DFT (r2SCAN) run on Ag5InSn [C2/c], neutral Sn_In, 28-atom host supercell finished: electronic DOS in a window of about ±0.4 eV centered on the Fermi energy = 0.258 states/eV per atom
hybrid DFT (HSE06) run on Hf2TaSSe5, Bi_Ta in a sheet, 1/5 substitution finished: electronic DOS in a window of about ±0.4 eV centered on the Fermi energy = 0.132 states/eV per atom
PET-OMat-S (machine-learned potential) run on Ti4Cu2AlPt3 [Amm2] finished: volume = 14.9 Å³ per atom
DFT (r2SCAN) run on Sc3FeIn3Ge2 [P31m], neutral In_Sc, 27-atom host supercell finished: average outward displacement of the defect's nearest neighbors = 0.036 Å, maximum host-atom displacement Δr_max = 0.076 Å
DFT-PBEsol run on Al7As5Sb2 [I-4m2] finished: computed widest gap in the density of states around EF = 0.929 eV, computed gap between the highest occupied and lowest unoccupied levels = 0.929 eV
optB86b-vdW run on TiNiCu2, (001) film, about 10 Å thick ({001} on the underlying tetragonal axes), with Al for the outermost Cu finished: electronic DOS in a window of about ±0.2 eV centered on the Fermi energy = 0.451 states/eV per atom
HISS run on CaAu2Zn5 [Immm] finished: computed E_gap = 0.00 eV
DFT-PBEsol run on Sc2Se [P63/mmc] finished: electronic DOS in a window of about ±0.4 eV centered on the Fermi energy = 1.293 states/eV per atom
DFT (LDA) run on UCuAs2 [P4/nmm], (100) surface, 3.9 Å film finished: workfunction = 4.96 eV
PBEsol+SOC run on α-Ga2O3, Au_Ga, 1/16 substitution finished: cell spin magnetic moment = 1.951 μ_B, maximum local spin moment = 0.849 μ_B, largest absolute orbital contribution to an atom's magnetic moment = 0.287 μ_B
DFT-PBEsol run on elpasolite-type K2LiFeF6 [Fm-3m], Cl substituting for F, 1 in 24 finished: energy of substitution = 2.52 eV
DFT (LDA) run on Li2MgZnN2 [R3m], (11-20) surface, 8.7 Å film finished: ionization energy = 4.17 eV
BEEF-vdW run on WB4 [P63/mmc], neutral H_i, supercell size: 40 atoms, chemical potential limit: W-rich (remark: doubtful: it includes the strain energy of another functional's geometry) finished: formation energy E_f = 1.06 eV
r2SCAN+D3(BJ) run on RhBr3 [C2/m], sheet, 2 layers finished: ionization energy = 6.35 eV
DFT (r2SCAN) run on CoPt2Cu2 [R-3m], (10-11)-oriented surface, 6.9 Å thin film finished: electronic DOS in a window of about ±0.2 eV centered on the Fermi energy = 0.668 states/eV per atom, spin polarization P close to the Fermi level = -39.57 %, maximum local spin moment = 2.193 μ_B
hybrid DFT (HSE06) run on ordered K1.5Na1.5Bi [P3m1], (11-20)-oriented surface, 14.1 Å thin film finished: ionization energy = 2.88 eV